Crystal  Space group  Case  Method  Remark  Result
TiCrSe2  P-3m1  (11-20) surface, 5.4 Å film  DFT-PBEsol  -  density of states at the Fermi energy 0.384 states/eV per atom; spin polarization P close to the Fermi level 58.06 %; maximum atom-resolved spin moment 3.340 Bohr magnetons
WGeSi  -  (110)-oriented film, ~14 Å thick, outermost Ge replaced by Pt  DFT-PBEsol  -  density of states at the Fermi energy 0.450 states/eV per atom
monoclinic TiSnSe4  P2/m  2D slab, N = 2 layers  r2SCAN+SOC  doubtful  density of states at the Fermi energy 0.214 states/eV per atom
tetragonal tantalum disilicide(001) surface  I4/mmm  film thickness 4.1 Å  DFT-PBEsol  -  density of states at the Fermi energy 0.852 states/eV per atom
MnP-type platinum silicide(010) surface  -  film thickness 3.6 Å  DFT-PBEsol  doubtful  density of states at the Fermi energy 0.650 states/eV per atom
FeB-type titanium monosilicide(010) surface  Pnma  film thickness 9.1 Å  DFT-r2SCAN  -  density of states at the Fermi energy 0.382 states/eV per atom
δ′-Ti2N  I41/amd  (100) surface, 10.3 Å film  DFT-r2SCAN  -  density of states at the Fermi energy 0.725 states/eV per atom
VCoCu  Imm2  (010) surface, 3.5 Å film  DFT-PBE  -  density of states at the Fermi energy 1.205 states/eV per atom
tetragonal SnCuO2  P4mm  -  DFT-r2SCAN  doubtful  density of states at the Fermi energy 0.336 states/eV per atom; ⟨vF⟩ 4.006 10⁵ m/s
tetragonal PtCdPb(100) surface  P4/nmm  film thickness 11.8 Å  DFT-PBE  doubtful: the k-mesh, or the interpolation on it, may be too coarse  density of states at the Fermi energy 0.537 states/eV per atom
monoclinic AlBP2(010) surface  Cm  film thickness 5.0 Å  DFT-PBEsol  -  density of states at the Fermi energy 0.248 states/eV per atom
CdSiS3  P3m1  sheet, 2 layers  DFT-PBEsol  -  density of states at the Fermi energy 0.312 states/eV per atom
CaZrSi2  Amm2  (010) surface, 6.1 Å film  DFT-PBE  -  density of states at the Fermi energy 0.703 states/eV per atom
PtNiGeSi  -  (010)-oriented film, ≈12-Å-thick layer  DFT-r2SCAN  -  density of states at the Fermi energy 0.441 states/eV per atom
YAl2Si2  P-3m1  -  DFT-PBEsol  -  density of states at the Fermi energy 0.320 states/eV per atom
SbGaSe2Te  R3m  -  DFT-PBE  -  density of states at the Fermi energy 0.147 states/eV per atom
hexagonal Mn3Pt(0001) surface  P6_3/mmc  film thickness 7.9 Å  DFT-PBEsol  doubtful  density of states at the Fermi energy 0.559 states/eV per atom
monoclinic ordered W0.5Mo0.5Te2  Pm  2D slab, N = 2 layers  LDA (VWN)  -  density of states at the Fermi energy 0.190 states/eV per atom
WC-type tungsten mononitride  -  -  DFT-PBE  -  density of states at the Fermi energy 0.512 states/eV per atom; ⟨vF⟩ 7.033 10⁵ m/s